Simulation summary

When Hf2Mn4Al3 [P-3m1, #164] (spins ferromagnetic) is calculated with DFT-PBEsol, the lattice constant a is 4.269 Å, the lattice constant c is 7.890 Å, the density is 8.771 g/cm³ and the mean distance to the nearest neighbour is 2.473 Å.
When Sc4TeS2 [Cmcm, #63] (+1.5% biaxial strain in the (010) plane) is calculated with DFT-r2SCAN, the lattice constant a is 3.808 Å, the lattice constant b is 12.02 Å, the lattice constant c is 12.68 Å, the density is 4.255 g/cm³, the mean distance to the nearest neighbour is 2.578 Å and the shortest distance from Sc to its first shell of neighbours is 2.499 Å.
When As2Se5 [C2/m] is calculated with rev-vdW-DF2, the lattice constant a is 12.90 Å, the lattice constant b is 3.688 Å, the density is 5.130 g/cm³, the mean distance to the nearest neighbour is 2.504 Å and the β of the conventional cell is 115.1 °. When As2Se5 (amorphous, glass) is measured, the density is 4.53 g/cm³.
We ran HSE06+D3 on AlBrI2 [P-1, #2] and found that its lattice constant a is 7.233 Å, its lattice constant b is 7.674 Å, its lattice constant c is 7.860 Å, its density is 3.488 g/cm³, its mean distance to the nearest neighbour is 2.402 Å and its shortest distance from Br to its first shell of neighbours is 2.251 Å.
We ran r2SCAN+D3(BJ) on Al6Te7Se [Pm] (at 2 GPa) and found that its lattice constant a is 6.887 Å, its lattice constant b is 3.923 Å, its lattice constant c is 13.15 Å, its density is 5.390 g/cm³, its mean distance to the nearest neighbour is 2.659 Å and its shortest distance from Al to its first shell of neighbours is 2.546 Å.
We ran DFT-r2SCAN on Mo4Co3Ir [Pmm2] and found that its lattice constant a is 4.301 Å, its lattice constant b is 5.310 Å, its lattice constant c is 4.656 Å, its density is 11.76 g/cm³, its mean distance to the nearest neighbour is 2.609 Å and its shortest distance from Mo to its first shell of neighbours is 2.591 Å.
When Mg2PtPd3 [Cmmm] is calculated with DFT-r2SCAN, the lattice constant a is 4.015 Å, the lattice constant b is 12.21 Å, the lattice constant c is 3.775 Å, the density is 10.10 g/cm³, the mean distance to the nearest neighbour is 2.721 Å and the shortest distance from Pd to its first shell of neighbours is 2.683 Å.
We ran DFT-r2SCAN on InGa3BAs5 [R3m, #160] (at 6 GPa) and found that its lattice constant a is 3.856 Å, its lattice constant c is 47.98 Å, its density is 5.721 g/cm³, its mean distance to the nearest neighbour is 2.314 Å, its shortest distance from Ga to its first shell of neighbours is 2.371 Å and its longest distance from Ga to its first shell of neighbours is 2.396 Å.
When Rh3PtCu [R3m] (at 2.5 GPa) is calculated with DFT-r2SCAN, the lattice constant a is 2.695 Å, the lattice constant c is 32.49 Å, the density is 13.82 g/cm³, the mean distance to the nearest neighbour is 2.625 Å and the mean distance from the Rh site to its 12 nearest neighbours is 2.680 Å.
When VPt2S6 [R-3, #148] (no spin) is calculated with r2SCAN+rVV10, the lattice constant a is 6.018 Å, the lattice constant c is 16.05 Å, the density is 6.269 g/cm³ and the mean distance to the nearest neighbour is 2.378 Å.
When TiWS2Se2 [P-3m1, #164] is calculated with r2SCAN+D3(BJ), the lattice constant a is 3.308 Å, the lattice constant c is 25.11 Å, the density is 6.335 g/cm³, the mean distance to the nearest neighbour is 2.456 Å, the shortest distance from Ti to its first shell of neighbours is 2.399 Å and the longest distance from Ti to its first shell of neighbours is 2.546 Å.
We ran DFT-r2SCAN on Sn3Si7 [Cm, #8] and found that its lattice constant a is 13.54 Å, its lattice constant b is 4.078 Å, its lattice constant c is 9.997 Å, its density is 3.815 g/cm³, its mean distance to the nearest neighbour is 2.425 Å and its β of the conventional cell is 119.4 °.